First-principles data

compound	case	theory	result
lanthanum-doped, cation-deficient Zn₀.₆₇Mg₀.₃₃O, hexagonal BN-like polymorph with planarity enforced, 12.5% dopant and 6.25% compensating vacancies on cation sites	0 GPa, Zn₂₃Mg₁₆La₆O₄₈ quasirandom supercell, single configuration	r²SCAN+rVV10	mean Bader charge of Zn 1.28 e; mean Bader charge of Mg 1.74 e; mean Bader charge of La 2.05 e; mean Bader charge of O -1.45 e
Li/Al co-substituted ZnO in the layered hexagonal phase, kept flat, with cation-site fractions of 16.7% and 16.7%, respectively	0 GPa, Zn₃₂Li₈Al₈O₄₈ quasirandom supercell, single configuration	r²SCAN+rVV10	mean Bader charge of Zn 1.31 e; mean Bader charge of Li 0.90 e; mean Bader charge of Al 2.58 e; mean Bader charge of O -1.45 e
B3-type ZnO with cation-site occupancies of 25% Li and 25% Al	0 GPa, Zn₂₄Li₁₂Al₁₂O₄₈ quasirandom supercell, single configuration	r²SCAN+rVV10	mean Bader charge of Zn 1.27 e; mean Bader charge of Al 2.56 e; mean Bader charge of Li 0.89 e; mean Bader charge of O -1.50 e